Simulation summary

We ran PBEsol on HfNb6Mo2 in C2/m and found that its density of states within about 0.2 eV of the Fermi level is 1.110 states/eV per atom.